Computed values

Compound	Space group	Case	Theory	Remark	Result
(001)-oriented PtBiS surface	P2_13	slab thickness = 9.4 Å	PBEsol	-	electron work function 4.5 eV
(100)-oriented niobyl arsenate surface	P4/n	slab thickness = 6.6 Å	HSE06	-	E_vac − E_VBM 9.3 eV
(100)-oriented ordered SrS0.2Se0.8 surface	I4/mmm	slab thickness = 8.7 Å	LDA	-	CBM depth below vacuum 2.6 eV
tetrapotassium decachloro-μ-oxodiruthenate	I4/mmm	Te-on-Cl substitution (1-fold site), 1/20 substitution	r²SCAN	-	total magnetization of the cell 1 μB; max. atomic spin moment m_s 0.871 μB
Au6Ag2Ge	Cmmm	neutral Au on the Ag site, 27-atom simulation cell	r²SCAN	doubtful: the cells may differ in a second way, such as a distortion that only some of them made, so their differences needn't come from the stated change	mean density of states in a window of roughly ±0.4 eV centred on E_F 0.284 states/eV per atom
Co4Pt5Ni4	P-1	Fe substituting for Co, 1 in 8	PBEsol	-	cell length a 3.659 angstrom; b 6.895 angstrom; length of lattice vector c 6.894 angstrom; mean dopant–neighbour distance over the 12 closest atoms 2.601 angstrom; change in cell volume per atom 0.271 %
(100)-oriented LaSnSe surface	I4/mmm	slab thickness = 4.2 Å	PBEsol	-	electron work function 4.6 eV
Mg2NiCu3	R-3m	neutral Mg vacancy defect, 24-atom supercell, elemental reference states	HSE06	doubtful: it includes the strain energy of another functional's geometry	formation energy 1.7 eV